The recoil ejection of H2O from the surface of reconstructed OH-terminated a-Al2O3 surface (1.11 nm² cell, 0 K, one simulation of a 1.923 eV kick along the outward normal to the whole H2O unit, which is anchored by 1 O-Al bond and whose O sits 1.98 Å below the top atom) was studied in r2SCAN molecular dynamics (remark: may be off, as the trajectory didn't conserve energy well; a learned potential made the glass), where its backward pull on the H2O unit 13.3 fs into the trajectory equals 2.16 eV/Å, its backward pull on the H2O unit 31.3 fs into the trajectory equals 0.56 eV/Å, its backward pull on the H2O unit 56.8 fs into the trajectory equals 0.14 eV/Å, its backward pull on the H2O unit 86.8 fs into the trajectory equals 0.15 eV/Å, its backward pull on the H2O unit 122.8 fs into the trajectory equals 0.09 eV/Å and its backward pull on the H2O unit 161.8 fs into the trajectory equals 0.10 eV/Å.
Within r2SCAN ΔSCF, an O atom (bonded to 2 Al at 1.72 to 1.86 Å and 1 La at 2.29 Å; bonded to the added La; 3.5 Å into the amorphous Al2O3 from the electrode's outer plane) at La on Al's site (2.4 Å into the amorphous Al2O3 from the electrode's outer plane) in a stack of amorphous Al2O3 between Mo(110) electrodes with 6.2 more O per nm² (remark: atoms' shifts narrowly missed their lab check; one small model of the interface; the stack has a lower, rebuilt form; the oxide's binding energies are probably too high) is found to have a Fermi-level-referenced O 1s binding energy (calibrated with one measured line) of 530.72 eV.
Within HSE, Ta at an interstitial site (Ta_i) in silicon carbodiimide nitride (Si2CN4) (space group Aea2) (remark: a lower state may be missing; a charge may not be stable; this method missed its lab check on levels) is found to have an emission bandwidth at room temperature for electron capture by a center of charge 0 of 0.77 eV.
Within r²SCAN, an oxygen divacancy (V_O–V_O) in ordered Hf0.5Zr0.5O2 (space group Pc) (first O site with 2 Hf and 2 Zr neighbours (average 2.19 Å), second O site with 2 Hf and 2 Zr neighbours (average 2.19 Å), total moment 1 μB in the +1 charge state and 0 μB in the 0 state, +1 state in a metastable structure) (remark: this method missed its lab check) is found to have an ε(+/0) − E_v of 3.11 eV and a donor ionization energy (+/0) of 1.36 eV.
The Si–vacancy complex (Si_Ge–V_Ge) in rutile germanium dioxide (charge -3, spin 1/2, about C1 symmetry, nucleus: Ge with 6 O at 1.85 to 1.96 Å, 3.66 Å from the atom with the most spin) was studied in PBEsol on HSE06 geometries (remark: the isotropic part lacks core polarization), where its a_iso(⁷³Ge) equals 1.83 MHz and its ⁷³Ge dipolar hyperfine constant T (A∥ = a_iso + 2T) equals -0.03 MHz.
Within G0W0@ωB97X-D3(BJ)//ωB97X-D3(BJ), gaseous Mo(OH)4 (name: tetrahydroxomolybdenum) (remark: not checked against measurements) is found to have an IE of occupied level 13, numbered from the top with degenerate levels merged of 30.1 eV and an IE of occupied level 14, numbered from the top with degenerate levels merged of 30.5 eV.
Within r2SCAN with half a core hole, an O atom (neighbours Ga at 1.82 Å (which has 4 O), Zn at 1.94 Å (4 O), Zn at 2.10 Å (5 O)) in a-InGaZnO (In:Ga:Zn = 5:1:3) (pristine, quenched model 5, 1 eV broadening, energies calibrated against the measured ZnO peak) (remark: not checked against measurements; a learned potential made the glass) is found to have an O K-edge absorption intensity at the top of peak 1 of 3 (as a cross section) of 1.12 Mb, an O K-edge XAS peak cross-section (peak 2 of 3) of 1.02 Mb and an oxygen K-edge X-ray absorption cross section at peak 3 of 3 of 0.97 Mb.
a single In atom adsorbed on monolayer 1T-PtSe2 was studied in GGA-PBEsol (remark: the same calculation in r2SCAN+rVV10 missed its lab check on metal adatoms), where its adsorption energy referenced to the isolated gas-phase atom (negative if bound) equals -1.892 eV.
gaseous nPrCHO (name: butanal) was studied in binary-encounter-Bethe (BEB) theory on G0W0 levels//ωB97X-D3(BJ) (remark: not checked against measurements), where its 12 eV total electron ionisation (EI) cross-section equals 0.156 Å², its 15 eV total electron ionisation (EI) cross-section equals 1.06 Å², its 20 eV total electron ionisation (EI) cross-section equals 3.61 Å², its 30 eV total electron ionisation (EI) cross-section equals 7.71 Å², its 50 eV total electron ionisation (EI) cross-section equals 11.3 Å² and its 70 eV total electron ionisation (EI) cross-section equals 12.2 Å².
The band of the skeletal bend at CH bonded to two C and Ir (the 4th highest in wavenumber of 4 such; 2 modes per cell) at the reacting site after the step RuCp2 → Ru(C5H5)* + C5H5* on Ir(111) with a (2×2) O adlayer at quarter-monolayer coverage in fcc hollows (cell area 1.0 nm²) was studied in r2SCAN+rVV10 (remark: not checked against measurements; the product may have lower forms), where its IR band intensity per simulation cell (electric field along the surface normal) equals 0.0 km/mol.
A Cd dopant on a Ti site (Cd_Ti) in tetragonal strontium titanate (charge -1, spin 1/2, about C1 symmetry, nucleus: O with 2 Ti at 1.89 to 2.06 Å and 2 Sr at 2.72 to 2.74 Å, 2.69 Å from the atom with the most spin) was studied in PBEsol on HSE06 geometries (remark: this charge is never the stable one; some of the distortion may be the host's own; the sign means little, as η is near 1), where its ¹⁷O NQCC equals 0.99 MHz.
antipolar o-HfO2 (Pbca) with 6.25% of cation sites occupied by Ba and 6.25% by W (fully relaxed, single Hf28Ba2W2O64 SQS) was studied in r2SCAN+rVV10, where its crystal volume per cation-sublattice site equals 33.74 Å^3.